Simulation summary

Task: estimate the PBEsol result for trigonal MgCd3STe3 [P3m1].
Answer: elastic constant C13 29.49 GPa, elastic constant C33 69.34 GPa, elastic constant C44 11.76 GPa, Poisson's ratio (Hill average) 0.352, longitudinal speed of sound in a polycrystal 3.436 km/s and transverse speed of sound in a polycrystal 1.641 km/s

Q: What does PBEsol give for tetragonal K4H3F [I4/mmm]?
A: The elastic constant C13 is 7.77 GPa, the elastic constant C33 is 38.52 GPa, the elastic constant C44 is 11.04 GPa, the Poisson's ratio (Hill average) is 0.217, the longitudinal speed of sound in a polycrystal is 4.452 km/s and the transverse speed of sound in a polycrystal is 2.675 km/s.

Task: estimate the PBEsol result for trigonal K3Cl2I [P-3m1].
Answer: elastic constant C13 12.22 GPa, elastic constant C33 22.93 GPa, elastic constant C44 12.55 GPa, Poisson's ratio (Hill average) 0.272, longitudinal speed of sound in a polycrystal 3.273 km/s and transverse speed of sound in a polycrystal 1.832 km/s

Q: What does r2SCAN give for tetragonal Co3Ni4Cu [P4mm]?
A: The elastic constant C13 is 161.0 GPa, the elastic constant C33 is 283.4 GPa, the elastic constant C44 is 135.6 GPa, the largest spin moment on one atom is 1.978 μB and the Poisson's ratio (Hill average) is 0.301.

Task: estimate the PBEsol result for tetragonal Fe4Al3 [I4/mmm].
Answer: elastic constant C13 124.5 GPa, elastic constant C33 189.5 GPa, elastic constant C44 118.7 GPa, largest spin moment on one atom 2.108 μB, Poisson's ratio (Hill average) 0.279 and longitudinal speed of sound in a polycrystal 6.152 km/s

Task: estimate the r2SCAN result for hexagonal CrPd3Cu3 [P63/m] (remark: not the ground state).
Answer: elastic constant C13 99.94 GPa, elastic constant C33 263.1 GPa, elastic constant C44 32.81 GPa, largest spin moment on one atom 3.515 μB, Poisson's ratio (Hill average) 0.365 and longitudinal speed of sound in a polycrystal 4.721 km/s

Q: What does PBEsol give for rhombohedral Cd3Zn2SeTe4 [R3m]?
A: The elastic constant C13 is 30.57 GPa, the elastic constant C33 is 80.88 GPa, the elastic constant C44 is 15.28 GPa, the Poisson's ratio (Hill average) is 0.331, the longitudinal speed of sound in a polycrystal is 3.466 km/s and the transverse speed of sound in a polycrystal is 1.740 km/s.

Task: estimate the PBEsol result for tetragonal KHBr2 [I4/mcm].
Answer: elastic constant C13 6.63 GPa, elastic constant C33 16.96 GPa, elastic constant C44 5.20 GPa, Poisson's ratio (Hill average) 0.269, longitudinal speed of sound in a polycrystal 2.716 km/s and transverse speed of sound in a polycrystal 1.528 km/s

Q: What does HSE06 give for tetragonal MnAuZn6 [P4/mmm]?
A: The elastic constant C13 is 79.91 GPa, the elastic constant C33 is 105.7 GPa, the elastic constant C44 is 56.28 GPa, the largest spin moment on one atom is 4.194 μB and the Poisson's ratio (Hill average) is 0.336.

Q: What does PBEsol give for Hf2ZnC [R-3m]?
A: The elastic constant C13 is 69.41 GPa, the elastic constant C33 is 187.5 GPa, the elastic constant C44 is 70.74 GPa, the Poisson's ratio (Hill average) is 0.250, the longitudinal speed of sound in a polycrystal is 4.543 km/s and the transverse speed of sound in a polycrystal is 2.623 km/s.

Task: estimate the PBEsol result for tetragonal Ir2ZnGa [P4/mmm].
Answer: elastic constant C13 183.6 GPa, elastic constant C33 357.2 GPa, elastic constant C44 119.5 GPa, Poisson's ratio (Hill average) 0.309, longitudinal speed of sound in a polycrystal 4.922 km/s and transverse speed of sound in a polycrystal 2.588 km/s

Q: What does PBEsol give for tetragonal CrCu8 [I4/mmm]?
A: The elastic constant C13 is 140.4 GPa, the elastic constant C33 is 197.4 GPa, the elastic constant C44 is 89.86 GPa, the largest spin moment on one atom is 3.172 μB, the Poisson's ratio (Hill average) is 0.342 and the longitudinal speed of sound in a polycrystal is 5.139 km/s.

Q: What does PBEsol give for tetragonal Mn2Fe5Co [I4mm]?
A: The elastic constant C13 is 200.1 GPa, the elastic constant C33 is 324.1 GPa, the elastic constant C44 is 164.7 GPa, the largest spin moment on one atom is 2.461 μB, the Poisson's ratio (Hill average) is 0.304 and the longitudinal speed of sound in a polycrystal is 6.684 km/s.

Task: estimate the PBEsol result for trigonal CsRbCd2P2 [P-3m1].
Answer: elastic constant C13 9.91 GPa, elastic constant C33 40.38 GPa, elastic constant C44 13.73 GPa, Poisson's ratio (Hill average) 0.238, longitudinal speed of sound in a polycrystal 3.595 km/s and transverse speed of sound in a polycrystal 2.106 km/s

Q: What does PBEsol give for BeOsSi [I4mm]?
A: The elastic constant C13 is 121.6 GPa, the elastic constant C33 is 575.9 GPa, the elastic constant C44 is 220.7 GPa, the Poisson's ratio (Hill average) is 0.187, the longitudinal speed of sound in a polycrystal is 6.841 km/s and the transverse speed of sound in a polycrystal is 4.246 km/s.

Q: What does PBEsol give for tetragonal IrPt4Ni5 [P4/mmm]?
A: The elastic constant C13 is 208.6 GPa, the elastic constant C33 is 325.9 GPa, the elastic constant C44 is 143.5 GPa, the largest spin moment on one atom is 0.632 μB, the Poisson's ratio (Hill average) is 0.312 and the longitudinal speed of sound in a polycrystal is 4.999 km/s.

Task: estimate the PBEsol result for tetragonal MoNi2 [I4/mmm].
Answer: elastic constant C13 195.9 GPa, elastic constant C33 333.9 GPa, elastic constant C44 156.9 GPa, Poisson's ratio (Hill average) 0.310, longitudinal speed of sound in a polycrystal 6.286 km/s and transverse speed of sound in a polycrystal 3.296 km/s

Q: What does HSE06 give for tetragonal Co4Pt5Zn [P4/mmm] (remark: doubtful: the cell isn't fully relaxed)?
A: The elastic constant C13 is 119.5 GPa, the elastic constant C33 is 203.6 GPa, the elastic constant C44 is 83.52 GPa, the largest spin moment on one atom is 2.454 μB and the Poisson's ratio (Hill average) is 0.323.

Task: estimate the r2SCAN result for trigonal HgPo [P3121].
Answer: elastic constant C13 12.77 GPa, elastic constant C33 36.41 GPa, elastic constant C44 13.03 GPa, Poisson's ratio (Hill average) 0.271, longitudinal speed of sound in a polycrystal 1.702 km/s and transverse speed of sound in a polycrystal 0.954 km/s

Task: estimate the r2SCAN result for rhombohedral V7Fe6 [R-3m] (remark: doubtful).
Answer: elastic constant C13 93.79 GPa, elastic constant C33 299.3 GPa, elastic constant C44 74.18 GPa, largest spin moment on one atom 1.943 μB, Poisson's ratio (Hill average) 0.274 and longitudinal speed of sound in a polycrystal 6.561 km/s

Task: estimate the PBEsol result for tetragonal MnAlSi [P4/nmm].
Answer: elastic constant C13 92.89 GPa, elastic constant C33 305.4 GPa, elastic constant C44 62.59 GPa, largest spin moment on one atom 1.591 μB, Poisson's ratio (Hill average) 0.298 and longitudinal speed of sound in a polycrystal 7.417 km/s

Task: estimate the PBEsol result for rhombohedral Li4SrBi2 [R-3m].
Answer: elastic constant C13 8.69 GPa, elastic constant C33 59.25 GPa, elastic constant C44 17.68 GPa, Poisson's ratio (Hill average) 0.176, longitudinal speed of sound in a polycrystal 3.367 km/s and transverse speed of sound in a polycrystal 2.111 km/s

Q: What does PBEsol give for V4Ru3Co [P4/mmm]?
A: The elastic constant C13 is 213.6 GPa, the elastic constant C33 is 329.7 GPa, the elastic constant C44 is 104.3 GPa, the largest spin moment on one atom is 0.933 μB, the Poisson's ratio (Hill average) is 0.356 and the longitudinal speed of sound in a polycrystal is 6.340 km/s.

Q: What does PBEsol give for rhombohedral Pd2Ni3 [R-3m]?
A: The elastic constant C13 is 133.8 GPa, the elastic constant C33 is 361.9 GPa, the elastic constant C44 is 73.86 GPa, the largest spin moment on one atom is 0.775 μB, the Poisson's ratio (Hill average) is 0.324 and the longitudinal speed of sound in a polycrystal is 5.567 km/s.

Task: estimate the PBEsol result for SrAuP [P-6m2].
Answer: elastic constant C13 35.75 GPa, elastic constant C33 97.15 GPa, elastic constant C44 32.62 GPa, Poisson's ratio (Hill average) 0.280, longitudinal speed of sound in a polycrystal 4.005 km/s and transverse speed of sound in a polycrystal 2.216 km/s

Q: What does r2SCAN give for trigonal Sr3As2 [P-3m1] (remark: doubtful: it relaxed to a cell whose proportions differ from the given one's by over 8%)?
A: The elastic constant C13 is 30.39 GPa, the elastic constant C33 is 21.28 GPa, the elastic constant C44 is 30.07 GPa, the Poisson's ratio (Hill average) is 0.293, the longitudinal speed of sound in a polycrystal is 3.156 km/s and the transverse speed of sound in a polycrystal is 1.706 km/s.

Q: What does PBEsol give for hexagonal MnMoP2 [P63/mmc]?
A: The elastic constant C13 is 154.7 GPa, the elastic constant C33 is 391.3 GPa, the elastic constant C44 is 198.1 GPa, the largest spin moment on one atom is 1.500 μB, the Poisson's ratio (Hill average) is 0.236 and the longitudinal speed of sound in a polycrystal is 7.510 km/s.

Task: estimate the PBEsol result for Ag3Ga2AlSe6 [I-4].
Answer: elastic constant C13 52.70 GPa, elastic constant C33 71.56 GPa, elastic constant C44 22.75 GPa and Poisson's ratio (Hill average) 0.363

Task: estimate the PBEsol result for Co3Ni2Ag [P-6m2].
Answer: elastic constant C13 116.9 GPa, elastic constant C33 346.7 GPa, elastic constant C44 57.07 GPa, largest spin moment on one atom 1.740 μB, Poisson's ratio (Hill average) 0.327 and longitudinal speed of sound in a polycrystal 5.620 km/s

Q: What does PBEsol give for rhombohedral ScZrPSe [R3m]?
A: The elastic constant C13 is 79.88 GPa, the elastic constant C33 is 194.4 GPa, the elastic constant C44 is 78.72 GPa, the Poisson's ratio (Hill average) is 0.266, the longitudinal speed of sound in a polycrystal is 5.932 km/s and the transverse speed of sound in a polycrystal is 3.349 km/s.

Q: What does PBEsol give for tetragonal V3Mn2Co [P4/mmm]?
A: The elastic constant C13 is 170.9 GPa, the elastic constant C33 is 396.1 GPa, the elastic constant C44 is 90.08 GPa, the largest spin moment on one atom is 1.097 μB, the Poisson's ratio (Hill average) is 0.317 and the longitudinal speed of sound in a polycrystal is 7.102 km/s.

Q: What does PBEsol give for tetragonal RuCu4Ni4 [I4/mmm]?
A: The elastic constant C13 is 174.7 GPa, the elastic constant C33 is 263.0 GPa, the elastic constant C44 is 115.8 GPa, the highest zone-centre vibration of the computed cell is 256.5 cm⁻¹, the largest spin moment on one atom is 1.202 μB and the energy of mixing from RuNi8 and RuCu8 in the I4/mmm structure is 47.15 meV/atom.